We ran DFT (r2SCAN) on Mg9In2Bi (space group P4/mmm) and found that its absorption of a small sphere in water (400 to 700 nm) is 8.7 μm²/μm³ and its absorption of a small sphere in water (700 to 1350 nm) is 2.8 μm²/μm³.

We ran DFT (r2SCAN) on YNiCu2Ga4 (space group R-3m) and found that its absorption of a small sphere in water (400 to 700 nm) is 14 μm²/μm³ and its absorption of a small sphere in water (700 to 1350 nm) is 7.5 μm²/μm³.

We ran DFT (r2SCAN) on CaRhIrGe2 (space group I-4m2) and found that its absorption of a small sphere in water (400 to 700 nm) is 18 μm²/μm³ and its absorption of a small sphere in water (700 to 1350 nm) is 6.7 μm²/μm³.

We ran DFT (r2SCAN) on W5NiIr6 (space group Immm) and found that its absorption of a small sphere in water (400 to 700 nm) is 8.7 μm²/μm³ and its absorption of a small sphere in water (700 to 1350 nm) is 2.9 μm²/μm³.

When ordered Ta2.5Nb0.5Ir (space group P-4m2) is calculated with DFT (r2SCAN), the absorption of a small sphere in water (400 to 700 nm) is 8.9 μm²/μm³ and the absorption of a small sphere in water (700 to 1350 nm) is 3.3 μm²/μm³.

When Sr3ScNb2O9 (space group P-3m1) is calculated with DFT (r2SCAN), the absorption of a small sphere in water (400 to 700 nm) is 1.5 μm²/μm³ and the absorption of a small sphere in water (700 to 1350 nm) is 22 μm²/μm³.

We ran r2SCAN+rVV10 on Sn5Te6 (space group C2/m) and found that its absorption of a small sphere in water (400 to 700 nm) is 11 μm²/μm³ and its absorption of a small sphere in water (700 to 1350 nm) is 2.8 μm²/μm³.

We ran DFT (r2SCAN) on Ca2Rh3ZnGe4 (space group P-4m2) and found that its absorption of a small sphere in water (400 to 700 nm) is 30 μm²/μm³ and its absorption of a small sphere in water (700 to 1350 nm) is 4.2 μm²/μm³.

When Sc3Cu4Sn2Si2 (space group Immm) is calculated with DFT (r2SCAN), the absorption of a small sphere in water (400 to 700 nm) is 11 μm²/μm³ and the absorption of a small sphere in water (700 to 1350 nm) is 4.5 μm²/μm³.

When Ga3Se4 (space group P-43m) is calculated with r2SCAN+rVV10, the absorption of a small sphere in water (400 to 700 nm) is 2.0 μm²/μm³ and the absorption of a small sphere in water (700 to 1350 nm) is 24 μm²/μm³.

When Sc4CN (space group P2/m) is calculated with DFT (r2SCAN), the absorption of a small sphere in water (400 to 700 nm) is 17 μm²/μm³ and the absorption of a small sphere in water (700 to 1350 nm) is 9.8 μm²/μm³.

We ran DFT (r2SCAN) on Ba3Pt8Sn (space group R3m) and found that its absorption of a small sphere in water (400 to 700 nm) is 13 μm²/μm³ and its absorption of a small sphere in water (700 to 1350 nm) is 5.4 μm²/μm³.

We ran DFT (r2SCAN) on Sr4Pt3Au (space group Pmm2) and found that its absorption of a small sphere in water (400 to 700 nm) is 15 μm²/μm³ and its absorption of a small sphere in water (700 to 1350 nm) is 6.9 μm²/μm³.

We ran DFT (r2SCAN) on Hg2Cd (space group I4/mmm) and found that its absorption of a small sphere in water (400 to 700 nm) is 13 μm²/μm³ and its absorption of a small sphere in water (700 to 1350 nm) is 2.9 μm²/μm³.

We ran DFT (r2SCAN) on Mg2NiPdGe2 (space group Ibam) and found that its absorption of a small sphere in water (400 to 700 nm) is 25 μm²/μm³ and its absorption of a small sphere in water (700 to 1350 nm) is 7.2 μm²/μm³.

We ran DFT (r2SCAN) on MgNi5As2 (space group Immm) and found that its absorption of a small sphere in water (400 to 700 nm) is 20 μm²/μm³ and its absorption of a small sphere in water (700 to 1350 nm) is 5.0 μm²/μm³.

When Sr2MgGa4Al3 (space group P-4m2) is calculated with DFT (r2SCAN), the absorption of a small sphere in water (400 to 700 nm) is 11 μm²/μm³ and the absorption of a small sphere in water (700 to 1350 nm) is 5.5 μm²/μm³.

We ran DFT (r2SCAN) on Hf2NbRu5B2 (space group P4/mbm) and found that its absorption of a small sphere in water (400 to 700 nm) is 6.7 μm²/μm³ and its absorption of a small sphere in water (700 to 1350 nm) is 2.2 μm²/μm³.

We ran DFT (r2SCAN) on ordered W0.25Mo0.75 (space group Pm-3n) and found that its absorption of a small sphere in water (400 to 700 nm) is 9.9 μm²/μm³ and its absorption of a small sphere in water (700 to 1350 nm) is 2.5 μm²/μm³.

When SrMgIrZn (space group R3m) is calculated with DFT (r2SCAN), the absorption of a small sphere in water (400 to 700 nm) is 17 μm²/μm³ and the absorption of a small sphere in water (700 to 1350 nm) is 8.5 μm²/μm³.

When Nb6Mo5Ir (space group Immm) is calculated with DFT (r2SCAN), the absorption of a small sphere in water (400 to 700 nm) is 11 μm²/μm³ and the absorption of a small sphere in water (700 to 1350 nm) is 3.5 μm²/μm³.

When Ta4W3Mo4 (space group C2/m) is calculated with DFT (r2SCAN), the absorption of a small sphere in water (400 to 700 nm) is 11 μm²/μm³ and the absorption of a small sphere in water (700 to 1350 nm) is 3.8 μm²/μm³.

When ScRu5Ga4 (space group P4/mmm) is calculated with DFT (r2SCAN), the absorption of a small sphere in water (400 to 700 nm) is 16 μm²/μm³ and the absorption of a small sphere in water (700 to 1350 nm) is 8.8 μm²/μm³.

When AgBiSn2S4 (space group P2/m) is calculated with DFT (r2SCAN), the absorption of a small sphere in water (400 to 700 nm) is 12 μm²/μm³ and the absorption of a small sphere in water (700 to 1350 nm) is 2.7 μm²/μm³.

When Ca2Ga3Al4Ge (space group P-4m2) is calculated with DFT (r2SCAN), the absorption of a small sphere in water (400 to 700 nm) is 9.3 μm²/μm³ and the absorption of a small sphere in water (700 to 1350 nm) is 4.6 μm²/μm³.

When Ti2NbSnN (space group Cmcm) is calculated with DFT (r2SCAN), the absorption of a small sphere in water (400 to 700 nm) is 15 μm²/μm³ and the absorption of a small sphere in water (700 to 1350 nm) is 5.1 μm²/μm³.

When Rh2Ir3 (space group I4/mmm) is calculated with DFT (r2SCAN), the absorption of a small sphere in water (400 to 700 nm) is 6.4 μm²/μm³ and the absorption of a small sphere in water (700 to 1350 nm) is 1.7 μm²/μm³.

We ran DFT (r2SCAN) on ordered Sr0.5Ca0.5NiP (space group P-3m1) and found that its absorption of a small sphere in water (400 to 700 nm) is 35 μm²/μm³ and its absorption of a small sphere in water (700 to 1350 nm) is 5.3 μm²/μm³.

We ran DFT (r2SCAN) on Er2Ni12As7 (space group P-6) and found that its absorption of a small sphere in water (400 to 700 nm) is 18 μm²/μm³ and its absorption of a small sphere in water (700 to 1350 nm) is 6.3 μm²/μm³.

We ran DFT (r2SCAN) on ordered Mg0.5Zn0.5Pd (space group P4/mmm) and found that its absorption of a small sphere in water (400 to 700 nm) is 26 μm²/μm³ and its absorption of a small sphere in water (700 to 1350 nm) is 4.3 μm²/μm³.

When VCrNiIr (space group Pmmm) is calculated with DFT (r2SCAN), the absorption of a small sphere in water (400 to 700 nm) is 7.6 μm²/μm³ and the absorption of a small sphere in water (700 to 1350 nm) is 3.4 μm²/μm³.

When Pd4Au3Zn2 (space group C2/m) is calculated with DFT (r2SCAN), the absorption of a small sphere in water (400 to 700 nm) is 20 μm²/μm³ and the absorption of a small sphere in water (700 to 1350 nm) is 5.3 μm²/μm³.